Calculated properties

[HSE06 on r²SCAN geometries] amorphous InGaZnO4, In atom (bonded to 5 O; 2.66 Å from the defect) at interstitial H (charge +1; as a hydroxyl; nearest metals Ga at 2.3 Å, In at 2.7 Å, In at 2.8 Å, Ga at 2.8 Å and In at 3.0 Å) (remark: such values missed their lab check, which had only other elements; a learned potential made the glass): ¹¹⁵In NQCC (C_Q) = -199 MHz